First-principles data

SOGGA run on Nb4B2SnAs (P-6m2), (11-20) surface, 5.0 Å film finished: density of states within about 0.2 eV of the Fermi level = 0.557 states/eV per atom
HSE12s run on VSiSb (#129), (100) slab, 5.3 Å thick film (remark: doubtful) finished: density of states within about 0.2 eV of the Fermi level = 0.335 states/eV per atom
SevenNet-0+D3(BJ) (machine-learned potential) run on AuAgBa4O4F2 (#12) finished: transverse speed of sound in a polycrystal = 1.237 km/s, elastic Debye temperature = 146.4 K
PBEsol+DMFT run on Ni2Co, (0001)-oriented slab, thickness ≈ 12 Å, indexed as {111} in the underlying cubic cell, Pt substituted for the outermost Ni finished: largest lasting moment of a d shell in the paramagnet = 1.113 μB, largest instantaneous moment of a d shell = 1.694 μB, mass enhancement of the quasiparticles = 2.378
MACE-MPA-0 (machine-learned potential) run on PdCaSeO6 (#149), neutral V_O center, 27-atom supercell, elemental reference states finished: defect formation energy = 1.7 eV
vdW-DF-C09 run on LaIrAl2 (Cmcm), (001) surface, 3.7 Å film finished: calculated band gap = 0.0 eV
HSEsol run on Pt2GdSi2 (#129), (100) slab, 6.3 Å thick film finished: net moment = 1.5 μB/atom
r2SCAN+SOC run on SrMg2Ag4 (I4/mmm) (remark: doubtful: it includes the strain energy of another functional's geometry) finished: energy of formation = -0.2 eV/atom
r2SCAN run on La2Zn7Ga (P-4m2), neutral Zn vacancy (site 4 of 5), 30-atom cell, from the pure elements finished: defect formation energy = 1.4 eV
revTPSS run on ordered Hf0.5Zr0.5S1.25Se0.75 (#6), neutral S_Se center (site 3 of 3), 24-atom supercell, elemental reference states (remark: doubtful: it includes the strain energy of another functional's geometry) finished: defect formation energy = -0.3 eV
r2SCAN run on In3P2As (#186), (10-10) slab, 10.9 Å thick film finished: calculated smallest direct gap = 1.121 eV
HSE06 run on Co2MoTi3Ge3 (#38) finished: calculated band gap = 0.0 eV
MS-PBEl run on In4B4P2SbAs5 (I-42m) (remark: doubtful: it includes the strain energy of another functional's geometry) finished: energy of mixing from In2B2PSb3 and In2B2PAs3 in the P-4m2 structure = -4.638 meV/atom
r2SCAN run on PtCu3Al (R3m), neutral Pt vacancy, 35-atom cell, from the pure elements finished: defect formation energy = 1.6 eV
HSE06 run on Nb8Ta3 (#12), neutral Ta_Nb center (next to 3 Nb and 5 Ta), 33-atom simulation cell, Ta-rich chemical potentials (remark: doubtful: it includes the strain energy of another functional's geometry) finished: defect formation energy = 0.0 eV
SevenNet-0 (machine-learned potential) run on Ni2Co2Pd2Ge3 (#38) finished: volume = 13 Å³/atom
LDA run on HfRhNiSn (F-43m), (110) surface, 9.0 Å film finished: density of states within about 0.2 eV of the Fermi level = 0.717 states/eV per atom
PBEsol run on NbZr2Hf2N5 (#5), W_Zr center (site 1 of 2), site fraction 1/6 finished: density of states within about 0.4 eV of the Fermi level = 0.341 states/eV per atom
PBEsol run on SnNi5 (#155), neutral V_Ni center (next to 9 Ni and 3 Sn), 24 atoms per supercell (remark: doubtful) finished: net spin moment of the cell = 1.131 μB
PBEsol run on Au7Mn (#139), neutral V_Mn center, 32 atoms per supercell finished: density of states within about 0.4 eV of the Fermi level = 0.378 states/eV per atom, spin polarisation near the Fermi level = -8.58 %, net spin moment of the cell = 4.574 μB, largest spin moment on one atom = 4.247 μB
HSE06 run on IrTaSi (#62), neutral V_Si center, 24-atom supercell, elemental reference states (remark: doubtful: it includes the strain energy of another functional's geometry) finished: defect formation energy = 4.0 eV
r2SCAN run on Zr4N (#221), neutral V_Zr center (12-fold site), 40 atoms per supercell finished: density of states within about 0.4 eV of the Fermi level = 0.799 states/eV per atom
r2SCAN run on Ni8Pt3Nb (#156), neutral B_i center, 36 atoms per supercell finished: largest shift of a host atom = 0.650 Å
r2SCAN run on NbVW2 (F-43m), Mn substituting for V, 1 in 8 finished: density of states within about 0.4 eV of the Fermi level = 0.766 states/eV per atom
HLE17 run on Ag2PdBa (#166), (11-20) slab, 6.9 Å thick film finished: density of states within about 0.2 eV of the Fermi level = 0.631 states/eV per atom
HSE06 run on CaSi2 (I41/amd) finished: density of states within about 0.4 eV of the Fermi level = 0.236 states/eV per atom
r2SCAN run on rutile PbO2, Rh_Pb center, site fraction 1/8 finished: largest spin moment on one atom = 0.624 μB
HSE06 run on InWTi2 (#123), neutral Ti_In center, 32 atoms per supercell finished: density of states within about 0.4 eV of the Fermi level = 0.508 states/eV per atom
PBEsol run on Cr2Hf3C2N3 (#160), O_N center (site 1 of 3), site fraction 1/12 finished: density of states within about 0.4 eV of the Fermi level = 0.471 states/eV per atom, spin polarisation near the Fermi level = 37.83 %, net spin moment of the cell = 14.17 μB, largest spin moment on one atom = 1.753 μB
r2SCAN run on δ-Al3Pd2, Y_Pd center, site fraction 1/18 finished: density of states within about 0.4 eV of the Fermi level = 0.240 states/eV per atom
PBEsol run on VRhAs (Pnma), (100) surface, 6.0 Å film finished: mean distance to the nearest neighbour = 2.387 Å, distance between the film's outermost nuclei = 4.700 Å, shortest distance between two atoms = 2.328 Å
BEEF-vdW run on Pt9CrSc2 (#123), Ta_Sc center, site fraction 1/4 finished: density of states within about 0.4 eV of the Fermi level = 0.781 states/eV per atom, spin polarisation near the Fermi level = 35.51 %, net spin moment of the cell = 5.54 μB, largest spin moment on one atom = 3.082 μB